Simulation summary

a (001) superlattice of rutile TiO2 and SnO2, 2 and 2 cation planes in turn, stress-free by r²SCAN+rVV10 (remark: not checked against measurements) => relative energy vs. 0.5 rutile TiO2 + 0.5 rutile SnO2 108.7 meV per formula unit